crystal, symmetry, system, theory, remark, result
ZnCuF4, I4/mcm, -, HSE, -, computed energy band gap 5.02 eV
hexagonal Y2O3, P-3m1, "neutral O vacancy defect (Vac_O) (4-fold site), Y-rich limit, 30-atom supercell", GGA-PBEsol, -, energy of formation 0.51 eV
ordered VAs0.5P0.5, Amm2, -, GGA-PBEsol, -, ΔH_f -0.71 eV per atom
LuVS6, Pm, "freestanding sheet, layer count 1", PBE+D3(BJ), doubtful, vacuum work function 4.66 eV